PBEsol gives TiNbRu4Al2 (space group No. 123) (under biaxial strain of +2% in the (001) plane, other dimensions fixed) a calculated band gap of 0.00 eV.